DFT results

Within r²SCAN+rVV10, the reaction BH3(g) → BH2* + H* (dissociative adsorption) at the two atoms of one dimer (bare Ge and bare Ge) on clean Ge(001)-2x1 with its in-plane lattice constant changed by −1.5% (lateral cell area of 2.48 nm²) is found to have a zero-point vibrational energy (ZPVE) correction to the barrier height, measured from the adsorbed state of -0.05 eV, a zero-point energy correction to the transition-state energy relative to the separated reactants of 0.04 eV and a ZPE contribution to the adsorption energy of the precursor state before reaction of 0.09 eV.